First-principles data

At the HSE06 level, BiTeI (P3m1) shows a calculated Eg^dir of 2.09 eV. Experimentally, BiTeI (P-3m1) has a band gap of 0.38 eV.